Calculated properties

r2SCAN gives Ag3PTe2S2 in Pmn21 a total magnetic moment per atom of 0.00 μB per atom.